Calculated properties

KNaSmTaO5 (space group P4/nmm)
functional: DFT (r2SCAN)
rms thermal displacement of K atoms parallel to c at 298 K: 0.212 Å
rms vibrational amplitude of potassium in a direction perpendicular to c at 298 K: 0.123 Å
rms thermal displacement of Na atoms parallel to c at 298 K: 0.093 Å
rms vibrational amplitude of sodium in a direction perpendicular to c at 298 K: 0.092 Å
rms thermal displacement of Sm atoms parallel to c at 298 K: 0.084 Å
rms vibrational amplitude of samarium in a direction perpendicular to c at 298 K: 0.069 Å